First-principles data

crystal	space group	case	functional	remark	result
B4NP2As	No. 160	-	GFN1-xTB (tight binding)	-	bulk modulus 189 GPa
Fe5SiAs	P4/mmm	-3% biaxial strain in the (001) plane	HSE06 hybrid DFT	-	density of states within about 0.2 eV of the Fermi level 0.298 states/eV per atom; spin polarisation near the Fermi level -16.84 %; largest spin moment on one atom 2.778 μB
LuRhH6	R-3m	-	DFT-LDA	-	mean electron mass 0.48 m_e
Cd3Mg2STe4	No. 44	-	DFT (PBEsol)	doubtful	mean electronic relative permittivity 6.969; mean lattice thermal conductivity at 300 K 3.549 W/(m K); mean lattice thermal conductivity at 300 K with a single isotope of each element 3.601 W/(m K); long-wavelength refractive index (mean over directions) 2.640
BaTa2As2O11	No. 166	+1.2% biaxial strain in the (11-20) plane	r2SCAN meta-GGA	without LO-TO splitting	top optical phonon 1057 cm-1
Sr2CdO3	P-3m1	-	DFT (PBEsol)	-	volume 15.4 Å³/atom
NaCdP	P-6m2	-	PET-OMat-S (machine-learned potential)	without LO-TO splitting	top optical phonon 280 cm-1
LaAg3Ga	No. 8	-	BEEF-vdW	-	volume 22.4 Å³/atom
CaPtZn2	No. 123	-	r2SCAN+SOC	-	energy of formation -0.34 eV/atom
B27 TiSi	-	-	r2SCAN-L	-	density of states within about 0.2 eV of the Fermi level 0.302 states/eV per atom
GaSF	No. 160	at 6 GPa	HSE06+D3	-	calculated smallest direct gap 4.904 eV
Al3GaTiO8	No. 8	-	HSE06 hybrid DFT	-	volume 10.4 Å³/atom
CrB-type SrSi	Cmcm	-	DFT (PBEsol)	without LO-TO splitting	top optical phonon 353 cm-1
Rb2Mg2AsSb	P4mm	-	r2SCAN meta-GGA	-	energy of formation -0.77 eV/atom
InAl4SbAs4	No. 44	+0.5% biaxial strain in the (001) plane	r2SCAN meta-GGA	-	volume 25.3 Å³/atom
Cu2Te2S	No. 12	-	DFT-LDA	-	density of states within about 0.2 eV of the Fermi level 0.456 states/eV per atom